DFT results

1. B₂MoTi₂ (Cmmm): r²SCAN density ρ 6.17 g/cm3, energy above the convex hull of competing phases 56 meV per atom, cohesive energy 6.16 eV/atom, density of states at the Fermi energy 0.72 per eV per atom
2. AsBiBr₂Cd (P3m1): rev-vdW-DF2 density ρ 6.02 g/cm3
3. InSb₂Te (R3̄m): r2SCAN+rVV10 density ρ 6.96 g/cm3, energy above the convex hull of competing phases 243 meV per atom, cohesive energy 2.66 eV/atom, density of states at the Fermi energy 0.55 per eV per atom
4. Ti2HgC (P63/mmc): r²SCAN density ρ 8.70 g/cm3, energy above the convex hull of competing phases -18 meV per atom, cohesive energy 5.04 eV/atom, density of states at the Fermi energy 0.43 per eV per atom
5. Li₄PtSr (P6/mmm): r²SCAN density ρ 4.21 g/cm3, energy above the convex hull of competing phases 90 meV per atom, cohesive energy 2.55 eV/atom, density of states at the Fermi energy 0.36 per eV per atom
6. AuCsS (Cmcm): vdW-DF-cx density ρ 6.22 g/cm3, energy above the convex hull of competing phases -32 meV per atom
7. F₈I₂Pb₅ (R3m): r2SCAN+rVV10 density ρ 8.03 g/cm3, energy above the convex hull of competing phases 48 meV per atom, cohesive energy 3.89 eV/atom
8. B₂C₂LaNi₂ (I4/mmm): GGA-PBE density ρ 6.01 g/cm3, energy above the convex hull of competing phases 155 meV per atom, cohesive energy 6.22 eV/atom, density of states at the Fermi energy 0.37 per eV per atom
9. BiCd₂Cs₂Sb (Pmm2): r2SCAN+rVV10 density ρ 5.55 g/cm3, energy above the convex hull of competing phases 28 meV per atom, cohesive energy 2.06 eV/atom
10. GeH₆K₂Sn (Pmc2₁): r2SCAN+rVV10 density ρ 2.69 g/cm3, energy above the convex hull of competing phases 18 meV per atom, cohesive energy 2.50 eV/atom
11. Na2LiVO4 (I-4): r²SCAN density ρ 2.70 g/cm3, cohesive energy 4.87 eV/atom
12. CdF₇RbZr (Cmcm): r²SCAN density ρ 4.34 g/cm3, energy above the convex hull of competing phases 2 meV per atom, cohesive energy 4.80 eV/atom
13. cubic gallium nitride: r²SCAN density ρ 6.10 g/cm3, energy above the convex hull of competing phases 7 meV per atom; vs expt.: density = 6.095 g/cm³ (zincblende)
14. LaTh₂ (P3̄m1): r²SCAN density ρ 10.09 g/cm3, energy above the convex hull of competing phases 29 meV per atom, cohesive energy 5.24 eV/atom, density of states at the Fermi energy 1.46 per eV per atom
15. CCoTh (P4₂/mmc): r²SCAN density ρ 10.10 g/cm3, energy above the convex hull of competing phases 3 meV per atom, cohesive energy 6.40 eV/atom, density of states at the Fermi energy 0.45 per eV per atom
16. AlC₂SiTi₄ (P6̄m2): r²SCAN density ρ 4.21 g/cm3, cohesive energy 6.10 eV/atom, density of states at the Fermi energy 0.373 per eV per atom
17. Cl₃InSn (Cmc2₁): r2SCAN+rVV10 density ρ 3.89 g/cm3, energy above the convex hull of competing phases 63 meV per atom, cohesive energy 3.12 eV/atom
18. Ba₃Ge₃Sr₂ (Cmcm): r²SCAN density ρ 4.51 g/cm3, energy above the convex hull of competing phases 132 meV per atom, cohesive energy 3.21 eV/atom, density of states at the Fermi energy 0.20 per eV per atom
19. 1T-molybdenum disulphide: r2SCAN+rVV10 density ρ 4.96 g/cm3, energy above the convex hull of competing phases 293 meV per atom, cohesive energy 4.75 eV/atom, density of states at the Fermi energy 0.36 per eV per atom; vs expt.: MoS2 (P63/mmc): cohesive energy = 5.18 eV per atom; MoS2 (molybdenite, P63/mmc): density = 5.06 g/cm³
20. NbNdO₆Ti (Pna2₁): r²SCAN density ρ 5.72 g/cm3, energy above the convex hull of competing phases 1 meV per atom
21. NiP₄W₃ (R3m): r²SCAN density ρ 10.84 g/cm3, energy above the convex hull of competing phases 141 meV per atom, cohesive energy 5.59 eV/atom, density of states at the Fermi energy 0.29 per eV per atom
22. Zr2InC MAX phase (P63/mmc): GGA-PBE density ρ 6.93 g/cm3, energy above the convex hull of competing phases -127 meV per atom, cohesive energy 6.37 eV/atom, density of states at the Fermi energy 0.27 per eV per atom; vs expt.: density = 7.1 g/cm³
23. CoCuAl6Te2 (P4mm): r2SCAN+rVV10 density ρ 4.49 g/cm3, energy above the convex hull of competing phases 88 meV per atom, cohesive energy 3.95 eV/atom, density of states at the Fermi energy 0.23 per eV per atom
24. Ga₃Pd₅ (Pbam): r²SCAN density ρ 10.57 g/cm3, energy above the convex hull of competing phases 13 meV per atom, cohesive energy 4.26 eV/atom, density of states at the Fermi energy 0.39 per eV per atom
25. CdCuRa₂ (Cmcm): r²SCAN density ρ 6.53 g/cm3, energy above the convex hull of competing phases 58 meV per atom, cohesive energy 2.05 eV/atom, density of states at the Fermi energy 0.71 per eV per atom
26. Cu₂S₂Tl (I4/mmm): r2SCAN+rVV10 density ρ 7.01 g/cm3, energy above the convex hull of competing phases -19 meV per atom, cohesive energy 3.71 eV/atom, density of states at the Fermi energy 0.50 per eV per atom
27. ThAsBr (Pnma): r²SCAN density ρ 7.13 g/cm3, energy above the convex hull of competing phases 142 meV per atom, cohesive energy 4.98 eV/atom
28. orthorhombic bismuth niobate: r²SCAN density ρ 7.24 g/cm3, energy above the convex hull of competing phases -38 meV per atom, cohesive energy 5.65 eV/atom; vs expt.: BiNbO4 (phase not stated): density = 7.297 g/cm³ (from XRD lattice parameters)
29. CaCuSb2 (P4/nmm): r2SCAN+rVV10 density ρ 6.12 g/cm3, energy above the convex hull of competing phases 33 meV per atom, cohesive energy 3.54 eV/atom, density of states at the Fermi energy 0.39 per eV per atom
30. FeN₃Nb₃ (Pmma): r²SCAN density ρ 7.72 g/cm3, energy above the convex hull of competing phases 337 meV per atom, cohesive energy 6.29 eV/atom, density of states at the Fermi energy 0.41 per eV per atom
31. silver thioantimonite (Ag₃SbS₃) (P2₁/c): r²SCAN density ρ 5.78 g/cm3, energy above the convex hull of competing phases -13 meV per atom, cohesive energy 3.08 eV/atom; vs expt.: density = 5.94 g/cm³ (pyrostilpnite, specific gravity, small natural crystal aggregate)
32. PtV₃ (P4/mmm), non-spin-polarized: r²SCAN density ρ 10.55 g/cm3, cohesive energy 5.25 eV/atom, density of states at the Fermi energy 1.116 per eV per atom